Calculated properties

crystal, space group, system, method, result
Au3AsS3, #215, -, "AMSET without the carriers' screening of phonons (r2SCAN's bands fitted to HSE06's, with spin-orbit coupling)", mobility of electrons at 600 K by AMSET 51 cm²/(V s); peak power factor with electrons at 600 K by AMSET 7.7 μW/(cm K²); Seebeck coefficient with 10¹⁹ electrons per cm³ at 600 K by AMSET -315 μV/K; peak figure of merit with electrons at 600 K for an assumed lattice 0.37; mobility of electrons at 600 K by AMSET along the second-best axis 51 cm²/(V s); rate at which polar phonons scatter electrons in the pure crystal at 600 K 60.0 per ps
zinc iridium selenide ZnIr2Se4, #227, "temperature: 600, bands: hse06, carriers: electrons, doping: 19", "AMSET without the carriers' screening of phonons (r2SCAN's bands fitted to HSE06's, with spin-orbit coupling)", mobility of electrons at 600 K by AMSET 197 cm²/(V s); mobility of electrons at 600 K by AMSET along the second-best axis 197 cm²/(V s); share of polar phonons in the pure crystal's scattering of electrons at 600 K 88 %; rate at which polar phonons scatter electrons in the pure crystal at 600 K 16.5 per ps; mobility with 10¹⁹ electrons per cm³ at 600 K by AMSET 134 cm²/(V s); conductivity with 10¹⁹ electrons per cm³ at 600 K by AMSET 214 S/cm
Li3BaYMg2Sb4, #156, "temperature: 600, bands: hse06, carriers: electrons, doping: 19", "AMSET without the carriers' screening of phonons (r2SCAN's bands fitted to HSE06's, with spin-orbit coupling)", mobility of electrons at 600 K by AMSET 22 cm²/(V s); mobility of electrons at 600 K by AMSET along the second-best axis 32 cm²/(V s); share of polar phonons in the pure crystal's scattering of electrons at 600 K 89 %; rate at which polar phonons scatter electrons in the pure crystal at 600 K 156.4 per ps; mobility with 10¹⁹ electrons per cm³ at 600 K by AMSET 20 cm²/(V s); conductivity with 10¹⁹ electrons per cm³ at 600 K by AMSET 32 S/cm
silver tantalum telluride Ag3TaTe4, #215, "temperature: 600, bands: hse06, carriers: electrons, doping: 19", "AMSET without the carriers' screening of phonons (r2SCAN's bands fitted to HSE06's, with spin-orbit coupling)", mobility of electrons at 600 K by AMSET 13 cm²/(V s); mobility of electrons at 600 K by AMSET along the second-best axis 13 cm²/(V s); share of polar phonons in the pure crystal's scattering of electrons at 600 K 75 %; rate at which polar phonons scatter electrons in the pure crystal at 600 K 67.0 per ps; mobility with 10¹⁹ electrons per cm³ at 600 K by AMSET 9 cm²/(V s); conductivity with 10¹⁹ electrons per cm³ at 600 K by AMSET 14 S/cm
KSnSb, P63mc, "temperature: 600, bands: hse06, carriers: electrons, doping: 19", "AMSET without the carriers' screening of phonons (r2SCAN's bands fitted to HSE06's, with spin-orbit coupling)", mobility of electrons at 600 K by AMSET 113 cm²/(V s); mobility of electrons at 600 K by AMSET along the second-best axis 138 cm²/(V s); share of polar phonons in the pure crystal's scattering of electrons at 600 K 84 %; rate at which polar phonons scatter electrons in the pure crystal at 600 K 52.9 per ps; mobility with 10¹⁹ electrons per cm³ at 600 K by AMSET 92 cm²/(V s); conductivity with 10¹⁹ electrons per cm³ at 600 K by AMSET 147 S/cm
barium yttrium silver sulfide Ba2YAg5S6, #12, -, "AMSET without the carriers' screening of phonons (r2SCAN's bands fitted to HSE06's, with spin-orbit coupling)", mobility of electrons at 600 K by AMSET 9 cm²/(V s); peak power factor with electrons at 600 K by AMSET 4.0 μW/(cm K²); Seebeck coefficient with 10¹⁹ electrons per cm³ at 600 K by AMSET -335 μV/K; peak figure of merit with electrons at 600 K for an assumed lattice 0.18; mobility of electrons at 600 K by AMSET along the second-best axis 8 cm²/(V s); rate at which polar phonons scatter electrons in the pure crystal at 600 K 301.6 per ps
AgInTe2, I-42d, "temperature: 600, bands: hse06, carriers: electrons, doping: 19", "AMSET without the carriers' screening of phonons (r2SCAN's bands fitted to HSE06's, with spin-orbit coupling)", mobility of electrons at 600 K by AMSET 502 cm²/(V s); mobility of electrons at 600 K by AMSET along the second-best axis 492 cm²/(V s); share of polar phonons in the pure crystal's scattering of electrons at 600 K 92 %; rate at which polar phonons scatter electrons in the pure crystal at 600 K 30.7 per ps; mobility with 10¹⁹ electrons per cm³ at 600 K by AMSET 277 cm²/(V s); conductivity with 10¹⁹ electrons per cm³ at 600 K by AMSET 444 S/cm
CuSbTe2, #62, "temperature: 600, bands: hse06, carriers: electrons, doping: 19", "AMSET without the carriers' screening of phonons (r2SCAN's bands fitted to HSE06's, with spin-orbit coupling)", mobility of electrons at 600 K by AMSET 55 cm²/(V s); mobility of electrons at 600 K by AMSET along the second-best axis 44 cm²/(V s); share of polar phonons in the pure crystal's scattering of electrons at 600 K 91 %; rate at which polar phonons scatter electrons in the pure crystal at 600 K 71.6 per ps; mobility with 10¹⁹ electrons per cm³ at 600 K by AMSET 51 cm²/(V s); conductivity with 10¹⁹ electrons per cm³ at 600 K by AMSET 82 S/cm